Computed values

Calculations on the (010) surface of W5Mo (Cmmm) (6.8 Å film) with DFT-LDA (remark: doubtful) yield a density of states within about 0.2 eV of the Fermi level of 0.953 states/eV per atom.